Computed values

| Compound | Space group | System | Theory | Remark | Result |
|---|---|---|---|---|---|
| single W atom on free-standing graphene with an N-doped divacancy (4 rim C atoms replaced by N) | - | - | HSE06+rVV10 on r2SCAN+rVV10 geometries | the same calculation in r2SCAN+rVV10 missed its lab check | depth of the deepest binding site below the free-atom energy (positive if bound) 7.58 eV; ETS − E_free atom for penetration through the sheet -7.29 eV; energy at the most stable site relative to an adatom on the pristine sheet -7.02 eV; transition-state energy for passing through the sheet, relative to an adatom on the pristine sheet -6.74 eV |
| adsorbate-free Ru(0001) | - | surface Ru atom (bonded to 9 Ru, and to N of the adsorbate; 0.1 Å above the adsorbate-free surface's top heavy atom) beside intact adsorbed NMe3, θ = 0.99 nm⁻² | r2SCAN on r2SCAN+rVV10 geometries | - | Bader atomic charge q(Ru) in the electronic ground state 0.09 e; Bader charge on Ru in the core-hole state, including the charge of the hole -0.19 e |
| methyl-terminated OSG (SiCOH) with Me/Si ≈ 0.33 (Si30C10O55H30 cell) | - | one N2 molecule, saddle-point configuration at one amorphous cell's bottleneck, nearest atom 1.79 Å from the bottleneck center in the gas-free matrix, minimum penetrant–matrix distance N–H 2.48 Å | r2SCAN+rVV10 | the glass is a bond-switching model; what the saddle joins is unconfirmed; the top is approximate, as no saddle converged | highest harmonic frequency of the guest (host atoms fixed) 2490 cm⁻¹; guest harm. vib. freq. (2nd highest, glass fixed) 140 cm⁻¹; 3rd highest harmonic frequency of the guest (host atoms fixed) 110 cm⁻¹; 4th highest guest harmonic frequency in the frozen-host approximation 70 cm⁻¹; 5th highest guest harmonic frequency in the frozen-host approximation 70 cm⁻¹ |
| the gas-phase oxidative addition PtCl2(CO) + SiH2Cl2 → PtH(SiHCl2)Cl2(CO) | - | - | ωB97X-D3(BJ) | - | Hirshfeld charge of Pt in the first reactant 0.41 e; length of the silicon–hydrogen bond that reacts in the second reactant 1.47 angstrom; Mayer bond order of the second reactant's reacting silicon–hydrogen bond 0.94; Si Hirshfeld charge (reactant 2) 0.35 e |
| amorphous indium-gallium oxide (2:1 In:Ga) | - | O atom (bonded to 4 In; 3.05 Å from the defect) at interstitial H (charge -1; as a hydroxyl; nearest metals Ga at 2.4 Å, In at 2.7 Å, In at 2.8 Å, In at 2.8 Å and In at 3.2 Å) | LAK on r2SCAN geometries | such values missed their lab check; a learned potential made the glass; it may ionize in a larger cell; metals trap two of the electrons, and in HSE06 such forms are almost never as stable as charge +1 | ¹⁷O QCC (C_Q) 2.81 MHz |
| HfO2 | Pca21 | vacancy of O, charge +1, spin 1/2, on the O site with 3 Hf at a mean 2.10 Å, about C1 symmetry, nucleus: Hf with 6 O at 2.01 to 2.22 Å, 3.95 Å from the atom with the most spin | DFT-HSE06 | hardly checked against measurements for such a metal; the electron may be partly the host's own; the orbital term is left out, and may be large; the isotropic part lacks core polarization | A_iso(¹⁷⁷Hf) 54.7 MHz; dipolar ¹⁷⁷Hf hyperfine coupling constant T (A∥ = a_iso + 2T) 7.47 MHz |
| antipolar orthorhombic (Pbca) ZrO2 doped with 6.25 cat.% Bi, charge-compensated by oxygen vacancies on 1.56% of the O sites | - | zero stress, one Zr30Bi2O63 special quasirandom structure (SQS) | r2SCAN+rVV10 | - | effective coordination number of Bi 6.2; mean bond length at Bi sites 2.313 angstrom; effective coordination number of Zr 6.7; mean bond length at Zr sites 2.148 angstrom; effective coordination number of O 3.4; mean bond length at O sites 2.152 angstrom |
| MoO2F2* dissociation to MoOF2* + O* on B/Mo(110) with 23.2 B atoms/nm² | - | lateral cell area: 1.12 nm² | optB88-vdW//rev-vdW-DF2 | the same calculation in rev-vdW-DF2 missed its lab check on clean surfaces' barriers; the clean surface was searched harder than the layer | change in apparent activation energy relative to the clean surface, both measured from the gas phase 2.69 eV |
| am-InGaZnO4 | - | H atom (of a hydroxyl; nearest O at 0.969 and 2.27 Å; its O has Ga at 1.94 Å (which has 5 O), Zn at 2.25 Å (5 O), In at 2.39 Å (5 O)) at an O vacancy holding two H (charge +2; as one H on metal and a hydroxyl; the missing O was bonded to 3 In and 1 Zn; nearest metals In at 2.0 Å, In at 2.3 Å, In at 2.4 Å, Zn at 2.4 Å and Zn at 3.0 Å) | DFT-r2SCAN | such values missed their lab check, which had only other elements; a learned potential made the glass | ²H NMR quadrupolar coupling parameter C_Q 0.291 MHz; quadrupole asymmetry parameter η 0.03 |
| adsorbed SiH2 on TMS-capped α-cristobalite SiO2(101), 2.4 O-TMS/nm² and 2.4 OH/nm² | - | not dissociated, surface concentration 0.61E14 cm-2 | RPBE-D3//r2SCAN+rVV10 | not checked against measurements; distant slab atoms move, so it may depend on the cell's size; one of several forms of this termination; at best metastable, as a reacted form is lower in r2SCAN+rVV10 | adsorption energy (negative if bound) -0.83 eV |
| gaseous MnF4 | - | name: manganese tetrafluoride | binary-encounter-Bethe (BEB) theory on Hartree-Fock orbitals with an ωB97M-V threshold | not checked against measurements; its ionization threshold is unsure; Hartree-Fock's electronic state may differ from DFT's | total ionization cross section at an incident electron energy of 15 eV 0.0317 Å²; total ionization cross section at an incident electron energy of 20 eV 0.302 Å²; total ionization cross section at an incident electron energy of 30 eV 2.11 Å²; total ionization cross section at an incident electron energy of 50 eV 4.35 Å²; total ionization cross section at an incident electron energy of 70 eV 5.43 Å²; total ionization cross section at an incident electron energy of 100 eV 6.08 Å² |
| gas-phase DEA pathway of SeH(SH) with SeH⁻ as the ionic fragment and SH as the neutral fragment | - | - | r2SCAN-D4//ωB97X-D3(BJ) | not checked against measurements | thermochemical onset at 0 K 0.22 eV |
| the gas-phase dissociation SiFCl2 → SiCl2 + F | - | - | CCSD(T)//ωB97X-D3(BJ) | not checked against measurements | bond cleavage energy at 0 K 4.63 eV |
| SiMe3(OEt) adsorbed on bare θ-TaN(0001), ending in Ta | - | coverage 1.12 per nm², intact | r2SCAN+rVV10 | this method missed its lab check; the surface is metastable, as it has a lower form; at best metastable, as a reacted form is lower in r2SCAN+rVV10 | adsorption energy (negative if bound) -1.16 eV |
| single gas-phase pair of neutral Cd atoms | - | lowest-lying state found, measured from the free-atom dissociation limit | scalar-relativistic PBE0 | not checked against measurements | interatomic potential at 0.8 Å 643.1 eV; interatomic potential at 0.9 Å 406.6 eV; interatomic potential at 1 Å 263.8 eV; interatomic potential at 1.1 Å 174.1 eV; interatomic potential at 1.2 Å 115.9 eV; interatomic potential at 1.3 Å 76.77 eV |
| 4H-SiC | - | Os_Si center, Si k-site, spin moment 1 μB at q = +1, 0 μB at q = 0, not the ground-state structure at q = 0 but a metastable one | DD-r2SCAN | such values missed their lab check | FWHM at 0 K of the luminescence from electron capture by a centre of charge +1 0.34 eV; emission linewidth at 0 K for hole capture by the 0 charge state 0.35 eV |
| disordered RuO2 layer on Ru(0001), with 3.8 OH per nm² (a model of ruthenium's native oxide) versus amorphous SiO2 with 4.1 OH per nm² | - | initial uptake of tricarbonyl(trimethylenemethane)ruthenium after the inhibitor (dimethylamino)trimethylsilane (100 Pa; a full layer wherever it stays), partial pressure of the precursor: 10 Pa | transition-state theory on rev-vdW-DF2//r2SCAN+rVV10 (no better than guessing on published processes) | this method missed its lab check on sticking probabilities; first steps on ideal surfaces, not a film's selectivity; one patch of a glass that a learned potential made; the limits are for a further step that takes 1 s or no time; the reference surface relaxed to a lower form; the slab has a lower form; this approach missed its lab check on selectivity; uptake on SiO2 is rough; uptake on oxidised Ru is rough | lower limit of the base-10 logarithm of the rate of uptake on oxidised Ru relative to that on SiO2 at 150 °C 8.6; lower limit of the base-10 logarithm of the rate of uptake on oxidised Ru relative to that on SiO2 at 250 °C 7.0; upper bound of the log10 uptake-rate ratio of oxidised Ru to SiO2 at 150 °C 13.8; upper bound of the log10 uptake-rate ratio of oxidised Ru to SiO2 at 250 °C 12.6 |
| (Ga, F)-codoped Hf0.5Zr0.5O2 in the antipolar Pbca structure (3.12% cation and 1.56% anion substitution, respectively) | - | zero stress, one Zr16Hf15GaO63F special quasirandom structure (SQS) | DFT-r2SCAN | not checked against measurements | shortest pseudocubic lattice parameter 5.022 angstrom; bpc (apc ≤ bpc ≤ cpc) 5.075 angstrom; long-axis lattice parameter of the pseudocubic cell 5.245 angstrom |
| reaction Rh(acac)(cod)* → Rh(CH3C(O)CHC(CH2)O)(cod)* + H* on Rh(111) precovered with 2.5 CH3 per nm² | - | 1.57 nm² cell, acac: acetylacetonate, cod: 1,5-cyclooctadiene | harmonic transition-state theory on rev-vdW-DF2 | this method missed its lab check on clean surfaces' barriers; the search may have missed a lower arrangement of the layer; any barrier to entering the layer is left out; may be too fast, as any rise to the separated fragments isn't counted | log10(sr) at 300 °C, with sr the reactive sticking coefficient without blocking by the layer 0.0 |
| Mo((CH3)3CN)2(N(CH3)2)(NH3) adsorbed on Mo/N-terminated β-Mo2N(001) | - | - | optB88-vdW//rev-vdW-DF2 | the same calculation in rev-vdW-DF2 missed its lab check; the program warned about an electronic state; some starts fell apart, so it may be short-lived | formation energy ΔEf with respect to solid molybdenum and gaseous CH4, NH3 and H2 3.03 eV |
| the aqueous reaction H2O + Si2H6 → SiH3(OH) + SiH4 | - | undissociated molecules at 1 mol/L in pure water, no explicit solvent | LC-ωPBE-D3(BJ)/SMD//B3LYP-D4 | checked against only a few measurements | reaction Gibbs energy ΔrG at 25 °C -70.0 kJ/mol |
| Li4La3Ge4 | #71 | r2SCAN-relaxed structure, a < b < c | HSE06 + Boltzmann transport with a constant mean free path | the same calculation in r2SCAN missed its lab check; so anisotropic that a polycrystal's value can lie far from the mean | weak-field ordinary Hall coefficient at 295 K with the magnetic field along the a axis -6.99 ×10⁻¹⁰ m³/C; ordinary low-field Hall coefficient RH for B ∥ b at 295 K (negative for electrons) 14.1 ×10⁻¹⁰ m³/C; ordinary Hall resistivity per unit field ρH/B at 295 K for weak B along c (negative for electron-like conduction) 15.5 ×10⁻¹⁰ m³/C; direction-averaged initial slope dρ_H/dB of the ordinary Hall resistivity at 295 K (negative if electron-like) 7.55 ×10⁻¹⁰ m³/C |
| InN | - | H_N center | DFT-HSE06 | a further charge may be stable; this method missed its lab check | most positive stable charge state 2 e; minimum stable charge q_min 0.00 e |
| clean Si(001)-(2×1) surface | - | reaction H2O(g) → OH* + H* (dissociative adsorption; OH goes to the Si atom and H to the Ge atom) at neighbouring atoms of two dimers in one row (bare Si and bare Ge), lateral cell area of 2.36 nm² | transition-state theory on rev-vdW-DF2//r2SCAN+rVV10 | r2SCAN+rVV10 missed its lab check on barriers; the path was followed in a higher electronic state | log10 r (r in s⁻¹ per free site), from the gas phase at 1 Torr and 400 °C 4.4; log10 r (r in s⁻¹ per free site), from the gas phase at 1 Torr and 600 °C 3.9; log10 r (r in s⁻¹ per free site), from the gas phase at 1 Torr and 800 °C 3.6; log10 r (r in s⁻¹ per free site), from the gas phase at 1 Torr and 1000 °C 3.4 |
| bixbyite In2O3 | - | (H_i–C_O) defect complex, charge +1, C1 symmetry, atom: the defect's H, with 1 C and 1 In as neighbours | DFT-r2SCAN | - | on-site force constant along the stiffest axis (all other atoms fixed) 28.1 eV/Å²; middle eigenvalue of the on-site force-constant matrix with all other atoms held fixed 5.09 eV/Å²; on-site IFC (softest axis, other atoms fixed) 2.95 eV/Å²; H − D isotopic difference in harmonic zero-point vibrational energy (ZPVE) 84 meV |
| amorphous gallium-zinc oxide (1:2 Ga:Zn) | - | O atom (bonded to 1 Ga and 2 Zn; 3.53 Å from the defect) at an O vacancy (charge 0; the missing O was bonded to 2 Ga and 2 Zn; nearest metals Ga at 1.6 Å, Ga at 1.7 Å, Zn at 2.6 Å, Zn at 2.8 Å and Zn at 3.3 Å) | DFT-r2SCAN | not checked against measurements; a learned potential made the glass; includes a lasting rearrangement of the glass; with the core hole its sign may differ | O 1s XPS binding energy shift (initial-state approximation) referenced to the mean of all O sites in the defect-free film -0.51 eV; O 1s binding energy shift in the initial-state approximation, relative to the same atom without the defect -0.41 eV |
| one N atom replacing one O atom in amorphous In-Zn oxide (In:Zn atomic ratio 1:3) | - | O site with nearest neighbors before doping at 1.95, 1.98, 2.01 Å (Zn) and 2.22 Å (In), EC − EF = 0, energies referred to ½N2 and ½O2 | HISS | a learned potential made the glass; not checked against measurements, and a related check on crystals missed; a single hole may be bound too weakly; one site in one model | defect formation energy, q = 0 4.94 eV |
| a free-standing (-111) film of 6 cation layers cut from monoclinic (P21/c) ZrO2 | - | bare, doped with 1 Si for Zr per 44 Å² cell, dopants in the outermost cation layer | LDA on r2SCAN+rVV10 geometries | not checked against measurements | energy to dissolve Si, consuming low cristobalite and producing monoclinic ZrO2 0.810 eV per Si; change in vacuum-level offset upon doping (face nearer the dopants minus far face) 0.65 eV |
| reaction Co(CO)3(NO)(g) + 2 SiH4(g) → CoSi2(s) + 3 CO(g) + 3/2 H2(g) + NH3(g) + H2O(g) | - | - | ωB97M(2) with measured sublimation enthalpies and rev-vdW-DF2's formation energy of the solid | the same calculation in ωB97M-V missed its lab check | change in enthalpy on reaction, ΔH, at 298 K -1.44 eV |
| α-Al2O3 | - | Ta_Al center, charge state +2, free-carrier scattering neglected, defect concentration 1 × 10²⁰ cm⁻³, directionally averaged | r2SCAN + T-matrix and Boltzmann transport | this method missed its lab check on dopants that give free carriers; may not be converged in the phonon mesh | κ_lat at 300 K with the defects modeled as pure mass disorder 28.0 W/m-K |
| reaction I2* → 2 I* on Ru/Si-terminated CsCl-type RuSi(110) | - | - | harmonic transition-state theory on rev-vdW-DF2 | this method missed its lab check on barriers; no saddle, as the path falls straight to the products; a reactant or product has no intact minimum | log₁₀(k_−1/s⁻¹), reverse step, per site with θ = 1 for each reacting adsorbate, T = 300 °C 2.1 |
| cerium-doped ZrO2, monoclinic P21/c polymorph, 12.5% cation-site doping | - | epitaxially strained to the (111) plane of the polar phase at +2% biaxial strain, in its own lowest-energy orientation, single Zr28Ce4O64 SQS | DFT-r2SCAN | not checked against measurements | shortest pseudocubic lattice parameter 5.050 angstrom; bpc (apc ≤ bpc ≤ cpc) 5.195 angstrom; long-axis lattice parameter of the pseudocubic cell 5.392 angstrom |